First-principles data

tetragonal (P42/nmc) HfO2 with Ca on 3.12% of the cation sites and compensating vacancies on 1.56% of the O sites, clamped to the polar phase's (111) plane at +1% biaxial strain, in its own lowest orientation, one quasi-random Hf31CaO63 cell by r²SCAN+rVV10 (remark: the tetragonal cell is distorted, and is tetragonal only on average) => mean Born effective charge of Ca 2.52 e, mean Born effective charge of Hf 5.18 e, mean Born effective charge of O -2.59 e
(Ca, Hf)-codoped w-Al₀.₇₅Sc₀.₂₅N with Ca on 8.33% and Hf on 8.33% of cation sites, zero stress, one Al₂₈Sc₁₂Hf₄Ca₄N₄₈ special quasirandom structure (SQS) by r²SCAN+rVV10 => mean Born effective charge of Ca (perpendicular to c) 2.16 e, mean Born effective charge of Ca (along c) 2.23 e, mean Born effective charge of N (perpendicular to c) -2.78 e, mean Born effective charge of N (along c) -2.97 e
monoclinic P21/c Hf₀.₅Zr₀.₅O₂ with 3.12% cation-site Ca doping and 1.56% of O sites vacant for charge compensation, Zr₁₆Hf₁₅CaO₆₃ SQS supercell, one configuration, matched to the polar phase's (001) plane at -1% biaxial strain, own lowest-energy orientation by r²SCAN+rVV10 => mean Born effective charge of Ca 2.56 e, mean Born effective charge of Hf 5.16 e, mean Born effective charge of Zr 5.23 e, mean Born effective charge of O -2.60 e
ZrO₂:Ca,Mo (3.12 and 3.12 cat%, respectively) in the monoclinic P21/c phase, zero stress, one Zr₃₀CaMoO₆₄ special quasirandom structure (SQS) by r²SCAN+rVV10 => mean Born effective charge of Ca 2.56 e, mean Born effective charge of Zr 5.32 e, mean Born effective charge of Mo 6.45 e, mean Born effective charge of O -2.64 e
wurtzite Al0.75Sc0.25N with Ca on 4.17% of the cation sites and Hf on 4.17% of the cation sites, stress-free, one quasi-random Al32Sc12Hf2Ca2N48 cell by r²SCAN+rVV10 => mean Born effective charge of Ca (perpendicular to c) 2.13 e, mean Born effective charge of Ca (along c) 2.12 e, mean Born effective charge of N (perpendicular to c) -2.74 e, mean Born effective charge of N (along c) -2.91 e
P42/nmc tetragonal HfO₂, Ca on 9.38% of cation sites, compensating O vacancies on 4.69% of O sites, zero stress, one Hf₂₉Ca₃O₆₁ special quasirandom structure (SQS) by r²SCAN+rVV10 (remark: the tetragonal cell is distorted, and is tetragonal only on average; the cell is held, and may deform if free; nearer to cubic than to tetragonal) => mean Born effective charge of Ca 2.53 e, mean Born effective charge of Hf 5.16 e, mean Born effective charge of O -2.58 e
monoclinic (P21/c) ZrO2 with Ca on 3.12% of the cation sites and compensating vacancies on 1.56% of the O sites, stress-free, one quasi-random Zr31CaO63 cell by r²SCAN+rVV10 => mean Born effective charge of Ca 2.55 e, mean Born effective charge of Zr 5.27 e, mean Born effective charge of O -2.63 e
P42/nmc tetragonal ZrO₂, Ca on 3.12% of cation sites, compensating O vacancies on 1.56% of O sites, Zr₃₁CaO₆₃ SQS supercell, one configuration, matched to the polar phase's (001) plane at -3% biaxial strain, own lowest-energy orientation by r²SCAN+rVV10 => mean Born effective charge of Ca 2.55 e, mean Born effective charge of Zr 5.43 e, mean Born effective charge of O -2.71 e
polar orthorhombic (Pca21) Hf0.5Zr0.5O2 with Ca on 6.25% of the cation sites and compensating vacancies on 3.12% of the O sites, (001) film at -2% biaxial strain, one quasi-random Hf15Zr15Ca2O62 cell by r²SCAN+rVV10 => mean Born effective charge of Ca 2.56 e, mean Born effective charge of Hf 5.18 e, mean Born effective charge of Zr 5.28 e, mean Born effective charge of O -2.61 e